Calculated properties

| compound | system | method | logarithmic mean energy of the phonons that couple in r2SCAN, with any correction for spin-orbit coupling [meV] | London penetration depth without defects in r2SCAN, with any correction for spin-orbit coupling [nm] | coherence length without defects in r2SCAN, with any correction for spin-orbit coupling [nm] | product of λ and the phonons' mean square energy in r2SCAN, with any correction for spin-orbit coupling [meV²] |
|---|---|---|---|---|---|---|
| CaF2-type cobalt disilicide | spin-orbit: if heavy | r²SCAN | 27.4 | 36 | 1999 | 438 |